First-principles data

[DFT (r2SCAN)] (100) monoclinic Au4Pd2Ti surface in C2/m, No. 12, film 9.0 angstroms in thickness: work function Φ = 4.89 eV
[rev-vdW-DF2] monoclinic Nb2PdS6 in C2/m, No. 12, free-standing 2D crystal, 1L: work function Φ = 5.82 eV
[DFT-PBEsol] (110) monoclinic NbAs2 surface in C2/m, No. 12, film 9.3 angstroms in thickness: work function Φ = 4.96 eV
[hybrid DFT (HSE06)] NiAu2Sb6 in P-31m, (11-20) surface, 10.2 Å film: work function Φ = 4.67 eV
[DFT (r2SCAN)] Y5Ir4In in P4/mmm, (110) surface, 4.7 Å film: work function Φ = 3.21 eV
[r2SCAN+SOC] La2AlSi in P21/m, (010) surface, 12.2 Å film: work function Φ = 2.92 eV
[optB86b-vdW] (11-20) trigonal WCrCN surface in P3m1, No. 156, film 5.6 angstroms in thickness: work function Φ = 4.86 eV
[DFT (LDA)] (10-11) rhombohedral Sn4AgCo2 surface in R-3m, No. 166, film 10.7 angstroms in thickness: work function Φ = 4.42 eV
[DFT (r2SCAN)] (101) tetragonal CoIrTa4 surface in P4/mcc, No. 124, film 7.8 angstroms in thickness: work function Φ = 4.41 eV
[DFT (r2SCAN)] (0001) trigonal RhIr2 surface in P-3m1, No. 164, film 13.2 angstroms in thickness: work function Φ = 5.53 eV
[hybrid DFT (HSE06)] (001) tetragonal CuNi2 surface in I41/amd, No. 141, film 20.9 angstroms in thickness (remark: doubtful): work function Φ = 4.10 eV
[DFT-PBEsol] Co2Pt, (110) film, about 7 Å thick ({100} on the underlying cubic axes), with Ni for the outermost Co: work function Φ = 5.19 eV
[DFT (r2SCAN)] AlGa2Pd2, (10-10) surface slab, about 11 Å thick, orientation given in the ordered crystal's axes, with thallium in place of the outermost gallium: work function Φ = 4.07 eV
[MS0] (10-10) trigonal Y2MgS3 surface in P-3m1, No. 164, film 9.8 angstroms in thickness: work function Φ = 3.68 eV
[mBEEF] MnBSi in P21/m, (010) surface, 5.7 Å film (remark: doubtful): work function Φ = 4.82 eV
[hybrid DFT (HSE06)] Zr3N in R-3c, (10-10) surface, 8.1 Å film: work function Φ = 3.02 eV